Simulation summary

When the intermetallic MgZrPtPd(110) surface (space group F-43m) (6.9 Å film) is calculated with hybrid DFT (HSE06), the WF is 4.06 eV.